[hybrid DFT (HSE06)] nitrogen on the oxygen site with added hydrogen near the interface of a-Al₂O₃ on a-InGa₃Zn₂O₈, d_int = 0.2 Å (in a-InGa₃Zn₂O₈, from interface #1) (remark: one site in one model; not checked against measurements): binding energy (positive if bound) relative to interstitial H 5.5 Å into the amorphous InGa3Zn2O8 (Fermi level at the CBM of amorphous InGa3Zn2O8) = 1.36 eV